Calculated properties

At the DFT (r2SCAN) level, an O atom (bonded to 2 In, 1 Ga and 1 Zn; 3.38 Å from the defect) at an O vacancy with one H 2.1 Å away (charge -1; as H on metal; the missing O was bonded to 1 In and 3 Zn; the metals nearest to the vacant site are Zn at 1.6 Å, Zn at 1.9 Å, In at 2.0 Å, Zn at 2.7 Å and Zn at 3.3 Å) in amorphous oxide with a metal composition of In:Ga:Zn = 3:1:1 (remark: such values missed their lab check; a learned potential made the glass; it may ionize in a larger cell; metals trap two of the electrons, and in HSE06 such forms are almost never as stable as charge +1) shows a quadrupole coupling C_Q of ¹⁷O of -2.28 MHz and a field-gradient asymmetry η of 0.75. At the LAK on r2SCAN geometries level, an O atom (bonded to 1 In and 2 Ga; 3.14 Å from the defect) at an O vacancy holding one H (charge -1; as H on metal; the missing O was bonded to 1 In and 3 Ga; nearest metals Ga at 1.4 Å, Ga at 2.0 Å, Ga at 2.3 Å, In at 3.1 Å and Ga at 3.3 Å) in amorphous In-Ga oxide (In:Ga = 1:2) (remark: such values missed their lab check; a learned potential made the glass; metals trap two of the electrons, and in HSE06 such forms are almost never as stable as charge +1) shows a quadrupole coupling C_Q of ¹⁷O of -3.56 MHz. According to HSE06 on r2SCAN geometries, an O atom (bonded to 3 In; 1.76 Å from the defect) at interstitial H (charge -1; as a hydroxyl; nearest metals In at 2.4 Å, In at 2.6 Å, In at 2.6 Å, In at 2.9 Å and In at 2.9 Å) in am-In₂O₃ (remark: such values missed their lab check; a learned potential made the glass; it may ionize in a larger cell; metals trap two of the electrons, and in HSE06 such forms are almost never as stable as charge +1; includes a lasting rearrangement of the glass) has a quadrupole coupling C_Q of ¹⁷O of 5.39 MHz. According to LAK on r2SCAN geometries, an O atom (bonded to 3 Ga; 2.79 Å from the defect) at an O vacancy (charge 0; the missing O was bonded to 4 Ga; nearest metals Ga at 1.2 Å, Ga at 1.7 Å, Ga at 2.2 Å, Ga at 2.5 Å and Ga at 3.5 Å) in amorphous Ga2O3 (remark: such values missed their lab check; a learned potential made the glass) has a quadrupole coupling C_Q of ¹⁷O of 5.32 MHz. At the LAK on r2SCAN geometries level, an O atom (bonded to 2 In, 1 Ga and 1 Zn at 1.88 to 2.23 Å) in amorphous In-Ga-Zn oxide (In:Ga:Zn = 2:1:3) (defect-free, quenched sample 5) (remark: such values missed their lab check; a learned potential made the glass) shows a quadrupole coupling C_Q of ¹⁷O of -1.76 MHz. At the DFT (r2SCAN) level, an O atom (bonded to 1 In, 1 Ga and 2 Zn; 2.80 Å from the defect) at interstitial H (charge +1; as a hydroxyl; nearest metals Ga at 2.3 Å, Ga at 2.6 Å, In at 2.8 Å, Zn at 2.9 Å and In at 3.0 Å) in a-InGaZnO₄ (cooling rate 3 K/ps) (remark: such values missed their lab check; a learned potential made the glass; includes a lasting rearrangement of the glass) shows a quadrupole coupling C_Q of ¹⁷O of 3.14 MHz and a field-gradient asymmetry η of 0.60. According to HSE06 on r2SCAN geometries, an O atom (bonded to 3 In and 1 Zn; 2.68 Å from the defect) at interstitial H (charge -1; as a hydroxyl; nearest metals Zn at 2.4 Å, In at 2.6 Å, In at 2.7 Å, Ga at 2.9 Å and Zn at 2.9 Å) in amorphous In-Ga-Zn oxide (In:Ga:Zn = 1:1:2) (remark: such values missed their lab check; a learned potential made the glass; it may ionize in a larger cell; metals trap two of the electrons, and in HSE06 such forms are almost never as stable as charge +1; includes a lasting rearrangement of the glass; the sign means little, as η is near 1) has a quadrupole coupling C_Q of ¹⁷O of 1.52 MHz. At the r2SCAN with semicore states level, an O atom (bonded to 1 In and 2 Ga at 1.81 to 2.13 Å) in amorphous oxide with a metal composition of In:Ga:Zn = 1:2:1 (defect-free, quenched sample 7) (remark: such values missed their lab check; a learned potential made the glass) shows a quadrupole coupling C_Q of ¹⁷O of 5.89 MHz. At the DFT (r2SCAN) level, an O atom (bonded to 3 Ga; 2.63 Å from the defect) at interstitial H (charge -1; as H on metal; nearest metals Ga at 1.6 Å, Ga at 2.3 Å, Ga at 2.6 Å, Ga at 3.0 Å and Ga at 3.2 Å) in a-Ga-Zn-O (cation ratio Ga:Zn = 5:1) (remark: such values missed their lab check; a learned potential made the glass; usually not the lowest form at this charge) shows a quadrupole coupling C_Q of ¹⁷O of 6.11 MHz and a field-gradient asymmetry η of 0.22. According to DFT (r2SCAN), an O atom (bonded to 3 In and 1 Ga; 3.23 Å from the defect) at interstitial H (charge -1; as H on metal; nearest metals In at 1.9 Å, Ga at 1.9 Å, Zn at 2.6 Å, Ga at 2.8 Å and Zn at 3.1 Å) in amorphous oxide with a metal composition of In:Ga:Zn = 1:4:1 (remark: such values missed their lab check; a learned potential made the glass; usually not the lowest form at this charge; includes a lasting rearrangement of the glass) has a quadrupole coupling C_Q of ¹⁷O of 2.08 MHz and a field-gradient asymmetry η of 0.27. At the LAK on r2SCAN geometries level, an O atom (bonded to 2 Ga and 1 Zn at 1.80 to 2.13 Å) in a-Ga-Zn-O (cation ratio Ga:Zn = 2:1) (defect-free, quenched sample 7) (remark: such values missed their lab check; a learned potential made the glass) shows a quadrupole coupling C_Q of ¹⁷O of 4.87 MHz. According to LAK on r2SCAN geometries, an O atom (bonded to 2 In and 2 Zn at 1.96 to 2.29 Å) in amorphous In-Ga-Zn oxide (In:Ga:Zn = 5:1:6) (defect-free, quenched sample 6) (remark: such values missed their lab check; a learned potential made the glass) has a quadrupole coupling C_Q of ¹⁷O of -2.20 MHz. According to DFT (r2SCAN), an O atom (bonded to 3 In and 1 Ga; 3.12 Å from the defect) at an O vacancy holding one H (charge +1; as H on metal; the missing O was bonded to 4 In; nearest metals In at 2.0 Å, In at 2.3 Å, In at 2.4 Å, In at 2.5 Å and In at 3.3 Å) in a-In-Ga-O (cation ratio In:Ga = 2:1) (remark: such values missed their lab check; a learned potential made the glass; includes a lasting rearrangement of the glass; the sign means little, as η is near 1) has a quadrupole coupling C_Q of ¹⁷O of -2.20 MHz and a field-gradient asymmetry η of 0.94. According to HSE06 on r2SCAN geometries, an O atom (bonded to 3 In; 2.52 Å from the defect) at interstitial H (charge +1; as a hydroxyl; nearest metals In at 2.4 Å, In at 2.6 Å, In at 2.6 Å, In at 2.8 Å and In at 2.9 Å) in a-In-Ga-O (cation ratio In:Ga = 3:1) (remark: such values missed their lab check; a learned potential made the glass) has a quadrupole coupling C_Q of ¹⁷O of 5.63 MHz. According to HSE06 on r2SCAN geometries, an O atom (bonded to 1 In, 1 Ga and 1 Zn; 3.25 Å from the defect) at an O vacancy (charge 0; the missing O was bonded to 3 In and 1 Ga; nearest metals In at 1.9 Å, In at 2.1 Å, In at 2.3 Å, Ga at 2.9 Å and Zn at 3.3 Å) in amorphous oxide with a metal composition of In:Ga:Zn = 3:1:2 (remark: such values missed their lab check; a learned potential made the glass) has a quadrupole coupling C_Q of ¹⁷O of 5.17 MHz. According to LAK on r2SCAN geometries, an O atom (bonded to 4 Zn at 1.91 to 2.05 Å) in a-Ga-Zn-O (cation ratio Ga:Zn = 1:2) (defect-free, quenched sample 3) (remark: such values missed their lab check; a learned potential made the glass) has a quadrupole coupling C_Q of ¹⁷O of -1.63 MHz.